Simulation summary

Compound & Space group & Method & Mean Be–neighbor distance (2 nearest neighbors) [Å] \\
\hline
Mg$_{3}$BeC$_{8}$ & Immm & r2SCAN+rVV10 & 1.967 \\